Calculated properties

transition-state theory on HSE06-D3(BJ)//r2SCAN+rVV10 run on OH-terminated amorphous Al₂O₃ (7.2 OH nm⁻²), reaction O-[C4H12NSi]* + HfCl4 → O-HfCl3* + [C4H12NSi]Cl at a full inhibitor layer of bis(dimethylamino)dimethylsilane (bound by SiMe2(NMe2)2 + H* → SiC4H12N* + C2H7N; 1.8 per nm²), less one molecule per cell,, 1.11 nm² cell, gas at 10 Pa (remark: not checked against measurements; an unconfirmed saddle; one patch of a glass that a learned potential made; the slab has a lower form; with estimated vibrations) finished: log10 of the rate constant from the adsorbed state in s⁻¹ at 250 °C = -13.8
r2SCAN+rVV10 run on wurtzite AlN alloyed with Sr and Hf at 25% and 25% of the cation sites, respectively, stress-free, one quasi-random Al24Sr12Hf12N48 cell, single domain (remark: not checked against measurements) finished: piezoelectric tensor component e33 = 1.71 C/m2, piezoelectric tensor component e31 = -0.43 C/m2, piezoelectric tensor component e15 = -0.33 C/m2, thin-film piezoelectric stress constant e31,f (clamped) = -1.52 C/m2
rev-vdW-DF2//r2SCAN+rVV10 run on TiN (100), bare, MoCl5 adsorbed on a full inhibitor layer of 1,3-dimethylimidazol-2-ylidene (bound by IMe → C5H7N2* + ½ H2; 3.4 per nm²), less one molecule per cell,, 1.78 nm² cell (remark: not checked against measurements; its electronic state is in doubt) finished: ΔE_ads for the molecularly adsorbed state (negative = stable) = -5.06 eV
r2SCAN+rVV10//rev-vdW-DF2 run on the reaction Rh(acac)(cod)* → Rh(CH3C(O)CHC(CH2)O)(cod)* + H* on Rh(111) precovered with 2.5 CH3 per nm², 1.57 nm² cell, acac: acetylacetonate, cod: 1,5-cyclooctadiene (remark: the same calculation in rev-vdW-DF2 missed its lab check on clean surfaces' barriers; the search may have missed a lower arrangement of the layer; the slab's lower magnetic state isn't used) finished: coverage-induced shift of the transition-state energy from its clean-surface value, both relative to the gas phase = 0.48 eV
r2SCAN ΔSCF on r2SCAN+rVV10 geometries run on bare NiSi(010), in the setting Pnma, whose b is the shortest axis, C atom (bonded to O and Mo, and to Si and Ni of the surface) of intact adsorbed Mo(CO)6, coverage 0.89 per nm² (remark: not checked against measurements; the thin slab distorts; the surface is metastable, as it has a lower form; at best metastable, as a reacted form is lower; a bond of the surface opens) finished: C 1s core-level shift (work function of the adsorbate-free surface added) with respect to C bound to O and Mo in gaseous molybdenum hexacarbonyl = -4.64 eV, initial-state part of the C 1s shift (relative to C bonded to O and Mo in gaseous hexacarbonylmolybdenum, after adding the adsorbate-free surface's work function) = -0.98 eV, final-state (screening) part of the C 1s shift (relative to C bonded to O and Mo in gaseous hexacarbonylmolybdenum, after adding the adsorbate-free surface's work function) = -3.66 eV
ωB97M-V/SMD//B3LYP-D4 run on the aqueous cleavage of the Si-O bond of Si(CH3)2(OH)-OSiH3 (a cluster model of a low-k organosilicate) by OH⁻, 3 further explicit waters, etchant at 1 mol/L, associative path (remark: this method missed its lab check) finished: Gibbs free energy barrier at 25 °C (largest rise from the reactants or any preceding minimum) = 61.2 kJ mol⁻¹, log10 of the reaction rate per bond in 1/s from the Eyring equation at 25 °C with 1 M etchant = 2.1, per-bond log_10(k_TST/L mol⁻¹ s⁻¹) at 25 °C in the dilute limit = 2.6
RPBE//rev-vdW-DF2 run on Nb₃B₂ [P4/mbm, No. 127] (remark: not checked against measurements) finished: heat of formation at 298 K from harmonic phonons = -0.665 eV/atom
HSE06 on r2SCAN geometries run on glassy Ga₂O₃, Ga atom (bonded to 4 O; to 5 O without the defect; 2.47 Å from the defect) at interstitial H (charge +1; as a hydroxyl; nearest metals Ga at 2.4 Å, Ga at 2.5 Å, Ga at 2.5 Å, Ga at 2.7 Å and Ga at 2.8 Å) (remark: such values missed their lab check; a learned potential made the glass) finished: C_Q (e²qQ/h) of ⁷¹Ga = 12.5 MHz
r2SCAN + SOC + Boltzmann transport with a constant mean free path run on Ga₂Ir [Cmcm, No. 63], r2SCAN structure, axes a < c < b (remark: not checked against measurements) finished: orbital contribution to the transverse MR ratio (3-axis avg., B·λ = 100 T·nm) = 1.6 %, orbital contribution to the transverse MR ratio (3-axis avg., B·λ = 1000 T·nm) = 43 %, orbital LMR at B × MFP = 100 T nm (mean of three axes) = 0.20 %, orbital LMR at B × MFP = 1000 T nm (mean of three axes) = 6.5 %
PBE0-D3(BJ)//ωB97X-D3(BJ) run on silyl-transfer reaction CrO₂Cl₂ + SiH₄ → CrO₂(SiH₃)Cl + HCl in the gas phase (remark: not checked against measurements; a species has a lower, rearranged form) finished: enthalpy change of the reaction at 298 K = 38.5 kJ mol⁻¹
ωB97M-V/SMD//B3LYP-D4 run on second transition state in the aqueous cleavage of the Si-N bond of Si(OH)3-NH2 (a cluster model of silicon nitride) by HF2⁻ with NH4⁺, 3 further explicit waters, etchant at 1 mol/L, its parts already together, associative path; at this point: Si-N breaks finished: bond order (Wiberg) of the Si–N linkage to the departing fragment = 0.12, q_IAO(central Si) = 1.96 e, charge of the departing N atom in the intrinsic atomic orbital basis = -0.84 e
r2SCAN+rVV10//rev-vdW-DF2 run on decomposition of adsorbed CH₃CH(CH₃)NC(CH₃)NC(CH)CH₃ to adsorbed CH₃CH(CH₃)NCCH₃ and adsorbed CH₃C(CH)N on Al/Ni-terminated NiAl(110) (remark: the same calculation in rev-vdW-DF2 missed its lab check) finished: intrinsic activation energy of the surface step, from the adsorbed reactant = 1.05 eV
r²SCAN run on interfacial F at coincident Rh(111)/Ti(0001), one solute atom per 1.00 nm², matched at 16:13 surface cells, rotated by 13.9°, Ti strained by 1.6% and 1.6% (remark: not checked against measurements; an idealized interface, with no sites tried inside the Ti; a lower structure may exist; the conductor would break within itself first) finished: energy change on moving the solute from a substitutional site in bulk rhodium to the titanium fracture surface (negative if bound) = -6.67 eV
a collision-limit estimate on CCSD(T)//PBE0-D3(BJ) run on gas-phase reaction GaH2(NH2) → GaH(NH2) + H (remark: not checked against measurements) finished: maximum possible log10 k∞ at 200 °C, k∞ in s⁻¹ = -21.2, maximum possible log10 k∞ at 300 °C, k∞ in s⁻¹ = -14.5, maximum possible log10 k∞ at 400 °C, k∞ in s⁻¹ = -9.8
ωB97X-D3(BJ) run on gaseous AlMeBr⁻, singlet, anion of: bromo(methyl)aluminium finished: internuclear separation R(Al–C) = 2.033 Å, internuclear separation R(Al–Br) = 2.492 Å, bond angle ∠(Br–Al–C) = 94 degrees
harmonic transition-state theory on optB88-vdW//rev-vdW-DF2 run on loss of one H atom from adsorbed AlH₃F to the surface, forming AlH₂F* and H*, on Al-terminated RuAl(100) (remark: the same calculation in rev-vdW-DF2 missed its lab check on barriers) finished: log10 of the forward rate constant in s⁻¹ at 200 °C = 4.4, log10 of the forward rate constant in s⁻¹ at 300 °C = 6.1, log10 of the forward rate constant in s⁻¹ at 400 °C = 7.3, log10 of the backward rate constant in site⁻¹ s⁻¹ at 300 °C and unit coverages = 9.8